Computed values

- Ni5SbTe2 [I4/mmm], at 4 GPa: TM D(E) averaged from about 0.2 eV below to about 0.2 eV above EF 0.689 states/eV per atom
- Pd2Cu2Sn [I4mm], on the lattice of Au2Cu2Sn: r²SCAN D(E) averaged from about 0.2 eV below to about 0.2 eV above EF 0.378 states/eV per atom